Compound; Symmetry; Case; Theory; Remark; Result; lab value
La3Cu4Al4; I-43m; -; r²SCAN; -; "reflectance (589 nm) 59.36 %; refractive index at 589 nm 3.412; k (589 nm) 3.757; refractive index at 193 nm 0.927; k (193 nm) 1.954"; -
BeHg3SeTe3; Amm2, orthorhombic; pressure: 2 GPa; GGA-PBEsol; -; "reflectance (589 nm) 38.29 %; refractive index at 589 nm 3.546; k (589 nm) 1.523; refractive index at 193 nm 1.497; k (193 nm) 2.233"; -
AuNi2Sn; Amm2, orthorhombic; -; SOGGA; -; "reflectance (589 nm) 48.95 %; refractive index at 589 nm 2.533; k (589 nm) 2.714; refractive index at 193 nm 1.505; k (193 nm) 2.127"; -
Au3KLiNaP2; R3m, rhombohedral; -; GGA-PBEsol; doubtful; "reflectance (589 nm) 35.10 %; k (589 nm) 1.567"; -
CaHfO6Pb2; F-43m, cubic; -; HSE06+BSE; -; "reflectance (589 nm) 16.54 %; refractive index at 589 nm 2.371"; -
Br2GeSeSr4; P2/m, monoclinic; -; WC; -; "reflectance (589 nm) 28.13 %; refractive index at 589 nm 2.697; k (589 nm) 1.159; refractive index at 193 nm 1.934; k (193 nm) 1.328"; -
NbRh2Zn; I4/mmm, tetragonal; [001]–[110] shear strain: +1.8%; GGA-PBEsol; -; "reflectance (589 nm) 56.65 %; refractive index at 589 nm 4.819; k (589 nm) 3.256; refractive index at 193 nm 1.017; k (193 nm) 2.401"; -
Pt4Si3Sr2; I-4m2, tetragonal; ε_biax = -1% in the (100) plane; r²SCAN; -; "reflectance (589 nm) 47.12 %; refractive index at 589 nm 2.483; k (589 nm) 2.579; refractive index at 193 nm 1.442; k (193 nm) 1.606"; -
BaNiO5PdY; P4mm, tetragonal; -; revTPSS; -; "reflectance (589 nm) 40.10 %; refractive index at 589 nm 1.923; k (589 nm) 2.073; refractive index at 193 nm 1.960; k (193 nm) 0.974"; -
cadmium(II) telluride (CdTe); P63/mmc, hexagonal; pressure: 4 GPa; r²SCAN; -; "reflectance (589 nm) 29.49 %; refractive index at 589 nm 3.317; k (589 nm) 0.425; refractive index at 193 nm 1.488; k (193 nm) 1.864"; CdTe (F-43m) at ambient pressure: refractive index = 2.74 (single crystal, average index)
Pd3Au3In2; Pmmm; -1.5% uniaxial strain along [001]; TPSS; -; "reflectance (589 nm) 59.96 %; refractive index at 589 nm 2.343; k (589 nm) 3.498; refractive index at 193 nm 1.454; k (193 nm) 1.796"; -
AlInSc4Si4; P4/m, tetragonal; [110]–[001] shear strain: +4.5%; GGA-PBEsol; -; "reflectance (589 nm) 52.94 %; refractive index at 589 nm 3.998; k (589 nm) 3.000; refractive index at 193 nm 1.448; k (193 nm) 2.661"; -
BiTeSe3; P21/m; at 6 GPa; MS2; -; "reflectance (589 nm) 56.82 %; refractive index at 589 nm 4.824; k (589 nm) 3.281; refractive index at 193 nm 1.000; k (193 nm) 1.773"; -
Hf3Ru; Pm-3n; -; r²SCAN; -; "reflectance (589 nm) 63.42 %; refractive index at 589 nm 4.232; k (589 nm) 4.348; refractive index at 193 nm 1.875; k (193 nm) 2.034"; -
GeSi5C5Sn; Pmm2; -; GGA-PBEsol; -; "reflectance (589 nm) 21.27 %; refractive index at 589 nm 2.642; k (589 nm) 0.397; refractive index at 193 nm 2.434; k (193 nm) 2.501"; -
Cd2MgO5Zn2; C2221, orthorhombic; -; GGA-PBEsol; -; "reflectance (589 nm) 13.80 %; refractive index at 589 nm 2.056; k (589 nm) 0.448; refractive index at 193 nm 2.000; k (193 nm) 0.621"; -
Pb2SeTe3Zn2; P-4m2, tetragonal; pressure: 3 GPa; r²SCAN; -; "reflectance (589 nm) 38.26 %; refractive index at 589 nm 3.907; k (589 nm) 1.110; refractive index at 193 nm 1.310; k (193 nm) 1.857"; -
GeSeZn; P3m1, trigonal; -; r²SCAN+rVV10; -; "reflectance (589 nm) 68.91 %; refractive index at 589 nm 2.970; k (589 nm) 4.738; refractive index at 193 nm 0.998; k (193 nm) 1.743"; -
MnNa2Se4Sn; I-4, tetragonal; -; HSE; -; "reflectance (589 nm) 23.75 %; refractive index at 589 nm 2.900; k (589 nm) 0.038; refractive index at 193 nm 2.203; k (193 nm) 1.611"; -
Cu2HgS2Se2Sn; P1, triclinic; pressure: 4 GPa; BEEF-vdW; -; "reflectance (589 nm) 31.15 %; refractive index at 589 nm 3.138; k (589 nm) 1.052; refractive index at 193 nm 2.031; k (193 nm) 1.760"; -
V7Ni; I4/mmm; -; BEEF-vdW; -; "reflectance (589 nm) 58.62 %; refractive index at 589 nm 2.746; k (589 nm) 3.537; refractive index at 193 nm 1.060; k (193 nm) 1.992"; -
Cu2InBSe4; Aem2; -; optPBE-vdW; -; "reflectance (589 nm) 29.10 %; refractive index at 589 nm 2.930; k (589 nm) 1.043; refractive index at 193 nm 1.901; k (193 nm) 1.923"; -
CaZnCdSeO6; R3; on the lattice of CaZnCdTeO6; HSE; -; "reflectance (589 nm) 9.972 %; refractive index at 589 nm 1.923; k (589 nm) 0.000; refractive index at 193 nm 2.009; k (193 nm) 0.284"; -
InGa2NAsP; Pm; on the lattice of InAl2NAsP; GGA-PBEsol; -; "reflectance (589 nm) 32.74 %; refractive index at 589 nm 3.603; k (589 nm) 0.491; refractive index at 193 nm 1.588; k (193 nm) 2.471"; -